First-principles data

adsorbate-free monoclinic HfO₂(001) surface, ordered monolayer of the thiol C6H5F9S (R-SH → RS* + H*, R = 1H,1H,2H,2H-perfluorohexyl, H* on a surface anion), 2.53 molecules per nm², 2 per cell; rev-vdW-DF2 (remark: not checked against measurements; the surface may rebuild to a lower form); ΔE_rxn per molecule (vs uncoated surface + gas, negative if favourable) -2.09 eV; monolayer formation energy per unit area from the uncoated surface and the gas (negative if favourable) -5.3 eV/nm²
a-SiO₂ terminated by OH at an areal density of 4.1 nm⁻², band of the symmetric C-H stretch of CH2 bonded to two C (mixed with the symmetric C-H stretch of CH3 bonded to C; one mode per cell) at the reacting site after the step O-H* + O-Si(nPr)Cl2* → (O)2Si(nPr)Cl* + HCl (earlier: Si(nPr)Cl3 binds at O-H and loses Cl as HCl), 1.5 nm² cell; rev-vdW-DF2 (remark: one small patch, and a learned potential made the glass; the product may have lower forms); mean bond distance of the stretching bonds 1.104 Å